DFT results

Formula; System; Functional; Effective coordination number of Hf; Average bond distance of Hf to its bonded neighbors [Å]; Effective coordination number of Zr; Average bond distance of Zr to its bonded neighbors [Å]; Effective coordination number of O; Average bond distance of O to its bonded neighbors [Å]
N:Hf0.5Zr0.5O2 (antipolar Pbca, N on 3.12% of anion sites, compensating V_O on 1.56% of O sites); clamped to the polar phase's (111) plane at 0% biaxial strain, in its own lowest orientation, one quasi-random Hf16Zr16O61N2 cell; r²SCAN+rVV10; 6.7; 2.135; 6.8; 2.151; 3.4; 2.142